crystal; space group; case; functional; result
rhombohedral Ni7W6; R-3m; ε_biax = +1% in the (0001) plane; r²SCAN; "density of states within about 0.4 eV of the Fermi level 1.048 states/eV per atom; energy relative to the unstrained cell 4.389 meV/atom; mean in-plane stress, positive in tension 5.524 GPa"
tetragonal GeSc2Te4; I-4m2; -; r²SCAN; volume 29 Å³ per atom
orthorhombic CdCu2Ce2; Immm; -; PBEsol+SOC; "density of states within about 0.2 eV of the Fermi level 2.635 states/eV per atom; largest spin moment on one atom 0.598 μB; largest orbital moment on one atom, in size 0.310 μB"
monoclinic AuFeAs4; P2/m; -; BEEF-vdW; density of states within about 0.2 eV of the Fermi level 0.495 states/eV per atom